* gas-phase reaction WHCl5 + H2 → WH2Cl4 + HCl: r2SCAN-D4//ωB97X-D3(BJ) (remark: the same calculation in ωB97M-V missed its lab check on activation energies; a lower saddle may exist) activation enthalpy at 298 K (from separated reactants, singlet path) 79.3 kJ/mol
* gas-phase reaction WOF4 + CH3CH2OH → WO(CH3CH2O)F3 + HF: r2SCAN-D4//ωB97X-D3(BJ) (remark: the same calculation in ωB97M-V missed its lab check on activation energies; the saddle lies below the separated products) activation enthalpy at 298 K (from separated reactants, singlet path) -14.1 kJ/mol
* protonolysis channel of the gas-phase NbBr5 + CH3CH(CH3)OH reaction leading to Nb(CH3CH(CH3)O)Br4 + HBr: r2SCAN-D4//ωB97X-D3(BJ) (remark: the same calculation in ωB97M-V missed its lab check on activation energies) activation enthalpy at 298 K (from separated reactants, singlet path) -19.0 kJ/mol
* protonolysis channel of the gas-phase In(CH3)3 + (CH3)3CNH2 reaction leading to In((CH3)3CNH)(CH3)2 + CH4: PBE0-D3(BJ)//ωB97X-D3(BJ) (remark: the same calculation in ωB97M-V missed its lab check on activation energies) activation enthalpy at 298 K (from separated reactants, singlet path) 54.3 kJ/mol
* gas-phase reaction CH2CHNCCH2 → CH2CNH + C2H2: ωB97M-V//PBE0-D3(BJ) (remark: this method missed its lab check on main-group barriers) activation enthalpy at 298 K (one step) 365.0 kJ/mol
* gas-phase protolysis Sc(Me-amd)3 + N2H4 → Sc(Me-amd)2(NH2NH) + HMe-amd, HMe-amd: N,N'-dimethylacetamidine, Me-amd: N,N'-dimethylacetamidinate: r2SCAN-D4//ωB97X-D3(BJ) (remark: the same calculation in ωB97M-V missed its lab check on activation energies; the saddle lies below the separated products) activation enthalpy at 298 K (from separated reactants, singlet path) -42.5 kJ/mol
* gas-phase abstraction Ir(acac)(cod) + CH3 → Ir(cyclo[CH2CH2CHCHCH2CHCHCH])(acac) + CH4, acac: acetylacetonate, cod: 1,5-cyclooctadiene: r2SCAN-D4//ωB97X-D3(BJ) (remark: the same calculation in ωB97M-V missed its lab check on activation energies) activation enthalpy at 298 K (from separated reactants, doublet path) 17.4 kJ/mol
* gas-phase reaction Ru(dmpd)2 + C6H5OH → Ru(OC6H5)(dmpd) + Hdmpd, second reactant: a molecular model of a phenolic hydroxyl; surface modeled: an oxidised carbon mask, or a resist; Hdmpd: 2,4-dimethyl-1,3-pentadiene, dmpd: 2,4-dimethylpentadienyl: PW6B95-D3(BJ)//ωB97X-D3(BJ) (remark: not checked against measurements; the saddle lies below the separated products; part of the path wasn't followed, so the barrier may be higher) activation enthalpy at 298 K (from separated reactants, singlet path) 59.9 kJ/mol
* gas-phase silylation Ni(tmeda)Cl2 + SiH4 → Ni(tmeda)(SiH3)Cl + HCl, tmeda: tetramethylethylenediamine: PBE0-D3(BJ)//ωB97X-D3(BJ) (remark: not checked against measurements) activation enthalpy at 298 K (from separated reactants, singlet path) 136.1 kJ/mol
* gas-phase reaction GeCl3OCH3 + CH3OH → GeCl2(OCH3)2 + HCl: r2SCAN-D4//ωB97X-D3(BJ) (remark: the same calculation in ωB97M-V missed its lab check on activation energies) activation enthalpy at 298 K (from separated reactants, singlet path) 44.9 kJ/mol
* the gas-phase protolysis Ru(Me-amd)2(CO)2 + N2H4 → Ru(Me-amd)(NH2NH)(CO)2 + HMe-amd, HMe-amd: N,N'-dimethylacetamidine, Me-amd: N,N'-dimethylacetamidinate: PBE0-D3(BJ)//ωB97X-D3(BJ) (remark: the same calculation in ωB97M-V missed its lab check on activation energies; the saddle lies below the separated products) activation enthalpy at 298 K (from separated reactants, singlet path) -29.6 kJ/mol
* gas-phase ligand-exchange reaction SiH2I2 + Ga(CH3)3 → SiHI2CH3 + GaH(CH3)2: ωB97M-V//ωB97X-D3(BJ) (remark: not checked against measurements) activation enthalpy at 298 K (from separated reactants, singlet path) 83.5 kJ/mol
* gas-phase reaction Al(CH3)(OH)2 + H2O → Al(OH)3 + CH4: PW6B95-D3(BJ)//ωB97X-D3(BJ) (remark: the same calculation in ωB97M-V missed its lab check on activation energies) activation enthalpy at 298 K (from separated reactants, singlet path) -2.8 kJ/mol
* gas-phase reaction HfH(CH3O)3 + H2 → HfH2(CH3O)2 + CH3OH: PW6B95-D3(BJ)//ωB97X-D3(BJ) (remark: the same calculation in ωB97M-V missed its lab check on activation energies; the saddle lies below the separated products) activation enthalpy at 298 K (from separated reactants, singlet path) 137.3 kJ/mol
* the gas-phase abstraction Ru(cymene)(chd) + OH → Ru(cyclo[C(CH(CH2)(CH3))CHCHC(CH3)CHCH])(chd) + H2O, chd: 1,3-cyclohexadiene, cymene: p-cymene: r2SCAN-D4//ωB97X-D3(BJ) (remark: the same calculation in ωB97M-V missed its lab check on activation energies) activation enthalpy at 298 K (from separated reactants, doublet path) -31.0 kJ/mol
* protonolysis channel of the gas-phase ZrCl4 + CH3CH(CH3)OH reaction leading to Zr(CH3CH(CH3)O)Cl3 + HCl: PBE0-D3(BJ)//ωB97X-D3(BJ) (remark: the same calculation in ωB97M-V missed its lab check on activation energies; the saddle lies below the separated products) activation enthalpy at 298 K (from separated reactants, singlet path) -9.8 kJ/mol
* homogeneous gas-phase silylation step WBr5 + SiHCl3 → W(SiCl3)Br4 + HBr: ωB97M-V//ωB97X-D3(BJ) (remark: not checked against measurements; strong spin-orbit coupling is left out) activation enthalpy at 298 K (from separated reactants, doublet path) 126.8 kJ/mol
* gas-phase reaction Ru(cyclo[CHCHCHCHN])(EtCp) + Si(NH2)4 → Ru(cyclo[CHCHCHCHN])(NHSi(NH2)3) + EtCpH, second reactant: a molecular model of an amino group; surface modeled: silicon nitride; EtCpH: 1-ethylcyclopentadiene: r2SCAN-D4//ωB97X-D3(BJ) (remark: not checked against measurements; the saddle lies below the separated products; another of the model's groups binds in the highest saddle, which may lie too low) activation enthalpy at 298 K (from separated reactants, singlet path) 161.7 kJ/mol
* gas-phase ligand exchange MoCp2Cl2 + Si2H6 → MoHCp2Cl + SiH3SiH2Cl: PBE0-D3(BJ)//ωB97X-D3(BJ) (remark: not checked against measurements) activation enthalpy at 298 K (from separated reactants, singlet path) 125.5 kJ/mol
* gas-phase ligand exchange Rh(acac)(cod) + SiH(CH3)3 → RhH(cod) + Si(CH3)3(OC(CH3)(CHC(CH3)(O))), acac: acetylacetonate, cod: 1,5-cyclooctadiene: PW6B95-D3(BJ)//ωB97X-D3(BJ) (remark: not checked against measurements; the saddle lies below the separated products) activation enthalpy at 298 K (from separated reactants, singlet path) 87.1 kJ/mol
* gas-phase reaction Ta(CH3)3Cl2 + CH3OH → Ta(CH3O)(CH3)3Cl + HCl: PBE0-D3(BJ)//ωB97X-D3(BJ) (remark: the same calculation in ωB97M-V missed its lab check on activation energies) activation enthalpy at 298 K (from separated reactants, singlet path) 15.9 kJ/mol
* gas-phase ligand-exchange reaction MoF6 + In(CH3)3 → Mo(CH3)F5 + In(CH3)2F: PBE0-D3(BJ)//ωB97X-D3(BJ) (ωB97X-V for some structures) (remark: not checked against measurements) activation enthalpy at 298 K (from separated reactants, singlet path) 29.9 kJ/mol
* gas-phase ligand exchange Ir(acac)3 + AlH3 → IrH(acac)2 + AlH2(acac), acac: acetylacetonate: r2SCAN-D4//ωB97X-D3(BJ) (remark: not checked against measurements; part of the path wasn't followed, so the barrier may be higher; a far lower saddle may exist) activation enthalpy at 298 K (from separated reactants, singlet path) -53.3 kJ/mol
* the gas-phase protolysis SnClI + HI → SnI2 + HCl: CCSD(T)//ωB97X-D3(BJ) (remark: the same calculation in ωB97M-V missed its lab check on activation energies; its basis overbinds saddles with such heavy atoms, so the barrier is probably too low) activation enthalpy at 298 K (from separated reactants, singlet path) -12.1 kJ/mol
* the gas-phase ligand exchange WO2Cl2 + SiH(CH3)3 → WH(O)2Cl + SiCl(CH3)3: r2SCAN-D4//ωB97X-D3(BJ) (remark: not checked against measurements) activation enthalpy at 298 K (from separated reactants, singlet path) 72.0 kJ/mol
* the gas-phase reaction Mo(MeCp)(CO)(NO) + SiF(OH)(OSiH3)2 → MoH(OSiF(OSiH3)2)(MeCp)(CO)(NO), second reactant: a molecular model of a silanol beside a fluoride; surface modeled: silica: ωB97M-V//ωB97X-D3(BJ) (remark: not checked against measurements) activation enthalpy at 298 K (from separated reactants, singlet path) -29.7 kJ/mol
* the gas-phase protolysis In(CH3)3 + HBr → In(CH3)2Br + CH4: ωB97M-V//ωB97X-D3(BJ) (remark: this method missed its lab check on activation energies) activation enthalpy at 298 K (from separated reactants, singlet path) 7.4 kJ/mol
* gas-phase reaction Ga(CH3)F2 + HF → GaF3 + CH4: r2SCAN-D4//ωB97X-D3(BJ) (remark: the same calculation in ωB97M-V missed its lab check on activation energies) activation enthalpy at 298 K (from separated reactants, singlet path) 26.0 kJ/mol
* gas-phase reaction SnH2Cl2 + H2 → SnH3Cl + HCl: CCSD(T)//ωB97X-D3(BJ) (remark: the same calculation in ωB97M-V missed its lab check on activation energies; its basis overbinds saddles with such heavy atoms, so the barrier is probably too low) activation enthalpy at 298 K (from separated reactants, singlet path) 179.6 kJ/mol
* gas-phase ligand-exchange reaction MoF6 + GeH4 → MoHF5 + GeH3F: r2SCAN-D4//ωB97X-D3(BJ) (remark: not checked against measurements) activation enthalpy at 298 K (from separated reactants, singlet path) 112.4 kJ/mol
* gas-phase ligand exchange Mo((CH3)3CN)2Cl2 + Si2H6 → MoH((CH3)3CN)2Cl + SiH3SiH2Cl: PW6B95-D3(BJ)//ωB97X-D3(BJ) (remark: not checked against measurements) activation enthalpy at 298 K (from separated reactants, singlet path) 72.2 kJ/mol
* gas-phase abstraction Ru(dmbd)(CO)3 + O → Ru(CH3C(CH2)C(CH2)CH2)(CO)3 + OH, dmbd: 2,3-dimethylbutadiene: r2SCAN-D4//ωB97X-D3(BJ) (remark: the same calculation in ωB97M-V missed its lab check on activation energies; the saddle lies below the separated products) activation enthalpy at 298 K (from separated reactants, triplet path) -135.8 kJ/mol